Computed values

r2SCAN+rVV10 run on a-Si3N4 slab terminated by NH2 (4.3 nm⁻²) and NH (4.3 nm⁻²), tetrakis(dimethylamido)hafnium adsorbed on a full inhibitor layer of acetic acid (bound by AcOH + NH2* → C2H3O2* + NH3; 4.3 per nm²), less one molecule per cell,, 1.16 nm² cell (remark: one patch of a glass that a learned potential made; the slab has a lower form) finished: nearest-neighbor distance from the molecule's Hf to inhibitor O = 2.36 Å, z(Hf, precursor) − z(top heavy atom, undisturbed layer) = 1.8 Å, Bader net charge of the adsorbate = 0.02 e
r2SCAN+rVV10 run on amorphous SiO2 with 4.1 OH per nm², HfCl4 adsorbed on a full inhibitor layer of CF3COOH (bound by CF3COOH + OH* → C2O2F3* + H2O; 3.4 per nm²), 1.45 nm² cell (remark: one patch of a glass that a learned potential made; the slab has a lower form) finished: nearest-neighbor distance from the molecule's Hf to inhibitor O = 2.31 Å, z(Hf, precursor) − z(top heavy atom, undisturbed layer) = -0.3 Å, Bader net charge of the adsorbate = 0.01 e